Li2WS4 (lithium tungsten sulfide) (P-42m)
functional: a thermal average over PBEsol's bands (fitted to HSE06's, with spin-orbit coupling)
conduction-band conductivity mass m*σ based on HSE06 band energies: 1.306 m₀

Ga2S3 (gallium sulfide) (Imm2)
functional: a thermal average over PBEsol's bands (fitted to HSE06's)
conduction-band conductivity mass m*σ based on HSE06 band energies: 0.276 m₀